Formula; Case; Method; Remark; Segregation energy from the film's middle (negative if favorable) [eV per Ba]
isolated slab with 6 metal-atom layers built from bulk ferroelectric Pca21 HfO2 in the (001) orientation; polarization along c, 1×2 surface cell, positive and negative polar surfaces bearing 2 OH⁻ and 2 H⁺ respectively, Ba-doped (1 on Hf sites, with 1 O vacancy, per 52 Å² cell), dopants in the surface cation layer on the negative side; r2SCAN+rVV10; "this method missed its lab check; the doped film is only metastable with the dopants in the middle; includes a lasting rearrangement of the host with the dopants in the middle"; -2.896